Compound	Symmetry	System	Method	Remark	Defect formation energy [eV]
La2FeIr4Ge3	#115	Ir(La)^{0} defect, 30-atom cell, chemical potentials of the pure elements	r²SCAN	not the ground state	5.5
SrZnSb2	#139	Zn(Sb)^{0} defect (8-fold site), 40-atom cell, chemical potentials of the pure elements	TM	doubtful: it includes the strain energy of another functional's geometry	1.0
Sc6GeAs2Te3	P-1	neutral Sc vacancy (next to 3 As and 3 Te), 36-atom cell, from the pure elements	HSE06	doubtful: it includes the strain energy of another functional's geometry	2.0
HfTiGe	P4/nmm	neutral Ge-on-Ti antisite, 24-atom cell, from the pure elements	HSE06	doubtful: it includes the strain energy of another functional's geometry	0.2
ScIrRh6	#225	V(Sc)^{0} defect, 32-atom cell, chemical potentials of the pure elements	GGA-PBEsol	-	4.2
YPd2Al3	#191	Pd(Al)^{0} defect, 54-atom cell, chemical potentials of the pure elements	HSE06	doubtful: it includes the strain energy of another functional's geometry	0.0
Rb2Na3Br5	C2/m	neutral Rb vacancy, 30-atom cell, from the pure elements	HSE06	doubtful: it includes the strain energy of another functional's geometry	5.3
YHf2Rh3	P4/mmm	neutral Rh-on-Hf antisite, 24-atom cell, from the pure elements	HSE06	doubtful: it includes the strain energy of another functional's geometry	1.7
LaInPo2	#38	In(La)^{0} defect, 24-atom cell, chemical potentials of the pure elements	GGA-PBEsol	-	3.6
Gd2Ge2O7	#1	V(Gd)^{0} defect (site 2 of 4), 44-atom cell, chemical potentials of the pure elements	r²SCAN	doubtful: it includes the strain energy of another functional's geometry	14.9
ordered Ga0.75Al0.25As0.375Sb0.625	#6	V(Ga)^{0} defect (site 2 of 6), 32-atom cell, chemical potentials of the pure elements	SevenNet-0 (machine-learned potential)	-	1.3
CoAl3	#194	Al(Co)^{0} defect, in the aluminum-rich limit, using a cell of 32 atoms	PET-OMAD-S (machine-learned potential)	-	2.0
In4Ga3Sb7	I-4m2	neutral In vacancy (site 2 of 2), 28-atom cell, from the pure elements	SCAN+rVV10	doubtful: it includes the strain energy of another functional's geometry	2.6
NbMo8	#139	Nb(Mo)^{0} defect (next to 8 Mo), in the niobium-rich limit, using a cell of 27 atoms	SevenNet-l3i5 (machine-learned potential)	-	-0.3
HfSnSSe3	-	V(Se)^{0} defect (site 2 of 3) in a sheet, 24-atom cell, chemical potentials of the pure elements	MS1	doubtful: it includes the strain energy of another functional's geometry	1.0
Ti3C2As	P63/mmc	neutral As interstitial, 48-atom cell, from the pure elements	HSE06	doubtful: it includes the strain energy of another functional's geometry	5.0
HfAg3	#129	H(i)^{0} defect, in the hafnium-rich limit, using a cell of 32 atoms	r²SCAN	-	-0.3
Rb2Po3	#9	V(Rb)^{0} defect (site 1 of 2), in the rubidium-rich limit, using a cell of 30 atoms	PET-MAD-S 1.6+D3(BJ) (machine-learned potential)	-	2.6
Sr4Au2N	I4/mmm	neutral N vacancy, 35-atom cell, from the pure elements	GGA-PBEsol	-	1.1
La2ZnSi	#11	Zn(La)^{0} defect (next to 4 Si and 3 Zn), 32-atom cell, chemical potentials of the pure elements	BEEF-vdW	doubtful: it includes the strain energy of another functional's geometry	1.9
ordered Ge1.75Si0.25C	#156	Si(Ge)^{0} defect (site 5 of 7), 36-atom cell, chemical potentials of the pure elements	r2SCAN+SOC	doubtful: it includes the strain energy of another functional's geometry	-0.5
Y2PtPd5	#55	Pt(Y)^{0} defect, 32-atom cell, chemical potentials of the pure elements	OFR2	doubtful: it includes the strain energy of another functional's geometry	3.6
La4GeAsS2	#10	V(La)^{0} defect (next to 1 As, 2 Ge and 3 S), 32-atom cell, chemical potentials of the pure elements	LDA	doubtful: it includes the strain energy of another functional's geometry	4.9
NbMnAu2	#123	Nb(i)^{0} defect, 32-atom cell, chemical potentials of the pure elements	HSE06	doubtful: it includes the strain energy of another functional's geometry	7.2